{"formula": "beta-Si₃N₄", "case": "N-site As (AsN), 6h N site, charge -2, As relaxed off the site", "xc": "HSE06", "remark": "its small supercell probably lowers the symmetry", "length of each of the 2 shortest As–Si contacts, counting neighbors of As and of its unrelaxed position [Å]": 2.21, "longitudinal force constant between As and each of the 2 nearest Si atoms neighboring it or its starting site [eV/Å²]": 14.4, "d(As–Si) for the 3rd closest Si neighboring As or its starting site [Å]": 2.22, "As–Si bond-stretching force constant (3rd closest Si atom among the neighbours of As and of its original site) [eV/Å²]": 12.5}